MgZrBi2 in P4/mmm by r2SCAN+rVV10 => bare plasma frequency ω_pl 5.22 eV, RMS Fermi velocity 7.40 ×10⁵ m/s, ρ·λ 14.4 ×10⁻¹⁶ Ω m², minimum plasma energy ħω_p 4.95 eV, ω_p,max 5.72 eV, product of resistivity and electron mean free path along the most favourable axis 12.8 ×10⁻¹⁶ Ω m²
Ba₆Pd₃Au in No. 11 by r2SCAN meta-GGA => bare plasma frequency ω_pl 1.45 eV, RMS Fermi velocity 2.16 ×10⁵ m/s, ρ·λ 55.5 ×10⁻¹⁶ Ω m², minimum plasma energy ħω_p 1.15 eV, ω_p,max 1.69 eV, product of resistivity and electron mean free path along the most favourable axis 44.0 ×10⁻¹⁶ Ω m²
CrB-type SrSi in Cmcm by r2SCAN meta-GGA => bare plasma frequency ω_pl 2.27 eV, RMS Fermi velocity 4.45 ×10⁵ m/s, ρ·λ 45.2 ×10⁻¹⁶ Ω m², minimum plasma energy ħω_p 1.39 eV, ω_p,max 3.00 eV, product of resistivity and electron mean free path along the most favourable axis 27.9 ×10⁻¹⁶ Ω m²
ScWMo₂ in No. 44 by r2SCAN meta-GGA => bare plasma frequency ω_pl 5.10 eV, RMS Fermi velocity 4.55 ×10⁵ m/s, ρ·λ 9.51 ×10⁻¹⁶ Ω m², minimum plasma energy ħω_p 4.18 eV, ω_p,max 5.94 eV, product of resistivity and electron mean free path along the most favourable axis 7.26 ×10⁻¹⁶ Ω m²